First-principles data

hydrogen-terminated silicon (110) with one Si-H bond per top-layer atom, etch step (*Si)(*SiH)2SiH + Cl2(g) → (*Si)(*SiH)2SiCl + HCl(g) (Cl2 replacing H), simulation cell of 1.25 nm² / r2SCAN+rVV10 / ZPVE term in ΔE_r (sep. reactants → sep. products): -0.02 eV
Si0.5Ge0.5(100)-(2×1), with one H on each dimer atom, etch step H(g) → H (on the site's neighbour Si), with none of the surface's bonds parted (the first reaction of H• near the Si-Si back bond of (*Si)2SiH2; once the site has reacted with 1 H2), at a site with one Si that starts bonded to Si at 2.35, Si at 2.36, Si at 2.39 and Ge at 2.41 Å, 1.22 nm² cell / r2SCAN+rVV10 (remark: one random arrangement of the alloy) / ΔZPE of reaction, from isolated reactants to product: 0.15 eV